the dissociation of adsorbed CH₃CH₂OH into adsorbed CH₃CHOH and H on Ru(0001) at an EtCp precoverage of 1.9 nm⁻² (1.59 nm² cell) was studied in r²SCAN+rVV10//rev-vdW-DF2 (remark: not checked against measurements), where its reaction energy with each species adsorbed separately equals -0.25 eV.